1. CdPbS$_{2}$ [Pmmn], on the lattice of MgPbS2: HSE06@PBE theoretical VBM–CBM gap 1.08 eV
2. wurtzite zinc oxide [P6$_{3}$mc], +2% uniaxial strain along [0001], other dimensions held: PBE0@PBE theoretical VBM–CBM gap 3.08 eV [observed: unstrained ZnO (P63mc): band gap = 3.35 eV (300 K)]
3. MgZnO2 [R3m]: GW (G0W0@PBEsol) theoretical VBM–CBM gap 3.25 eV [observed: Mg0.5Zn0.5O (alloy): band gap = 4.5 eV (film, metastable solid solution)]
4. AsGa$_{8}$P$_{7}$ [R3]: PBE (remark: doubtful: the gap is so narrow that the bands may be crossed or inverted) theoretical VBM–CBM gap 0.08 eV